Simulation summary

- Li5Tl2 (space group R-3m), Cd substituting for Tl, 1 in 8: r²SCAN+rVV10 density of states within about 0.4 eV of the Fermi level 0.334 states/eV per atom
- Sc2Rh4ZnAgB (space group I4mm): DFT-r2SCAN density of states within about 0.4 eV of the Fermi level 0.223 states/eV per atom, shear modulus (Hill average) 53.80 GPa, Young's modulus (Hill average) 145.8 GPa, energy of mixing from Sc2Rh4Zn2B and Sc2Rh4Ag2B in the I4/mmm structure -9.008 meV/atom, Poisson's ratio (Hill average) 0.355, longitudinal speed of sound in a polycrystal 5.236 km/s
- Ir5In2Sn5 (space group I4mm): DFT-PBEsol (remark: doubtful: the average over energy may be far from the value at the Fermi level itself, and can even change the other way) density of states within about 0.4 eV of the Fermi level 0.405 states/eV per atom
- PtPdNi3 (space group C2/m), substitutional gold on the palladium site, 1 in 6: DFT-PBEsol density of states within about 0.4 eV of the Fermi level 1.463 states/eV per atom, spin polarisation near the Fermi level -53.56 %, net spin moment of the cell 15.97 μB, largest spin moment on one atom 0.791 μB
- ZrBi (space group P4/nmm): EV93 density of states within about 0.4 eV of the Fermi level 0.593 states/eV per atom
- Mg4IrRh3 (space group R-3m): MS0 density of states within about 0.4 eV of the Fermi level 0.676 states/eV per atom
- ditungsten boride (space group I4/mcm), substitutional selenium on the boron site, 1 in 8: DFT (LDA) density of states within about 0.4 eV of the Fermi level 0.563 states/eV per atom
- Zr4RhGe (space group I422), substitutional antimony on the germanium site, 1 in 4: DFT-PBEsol density of states within about 0.4 eV of the Fermi level 0.994 states/eV per atom